[r2SCAN on HSE06 geometries] ZnO, vacancy-Ag pair (VZn–AgZn), charge 0, spin 1/2, about Cs symmetry, nucleus: Zn with 4 O at 1.94 to 2.01 Å, 2.01 Å from the atom with the most spin (remark: the isotropic part lacks core polarization): isotropic ⁶⁷Zn hyperfine coupling a = -18.6 MHz, axial ⁶⁷Zn hyperfine coupling b (A∥ = a + 2b) = -2.00 MHz
[PBEsol on HSE06 geometries] GaN, Zn-F pair (ZnGa–FN), charge 0, spin 1/2, about C1 symmetry, nucleus: Zn with 3 N at 1.96 to 1.98 Å and 1 F at 2.20 Å, part of the defect, 3.43 Å from the atom with the most spin (remark: this charge is never the stable one; the isotropic part lacks core polarization): isotropic ⁶⁷Zn hyperfine coupling a = 5.12 MHz, axial ⁶⁷Zn hyperfine coupling b (A∥ = a + 2b) = 1.40 MHz